Computed values

According to r2SCAN+rVV10, Hg₂CdTe₂Se (space group Cmc2₁, No. 36) has an elastic constant (C44) of 10.9 GPa, an elastic constant (C55) of 10.6 GPa and an elastic constant (C66) of 11.6 GPa.